Q: What does r²SCAN ΔSCF on r²SCAN+rVV10 geometries give for a Cl atom (bonded to Si, and to Hf of the surface; Cl-Si 2.37 Å, Cl-surface Hf 2.70 Å; one of 2 alike) of intact adsorbed Si2Cl6 on bare (-111) surface of monoclinic HfO<sub>2</sub> (coverage 0.76 per nm²) (remark: its lab check passed, but had no case like this; at best metastable, as a reacted form is lower)?
A: The Cl 2p3/2 core-level binding energy (CLBE, from the surface's pre-adsorption vacuum level, aligned to one measured peak) is 203.68 eV.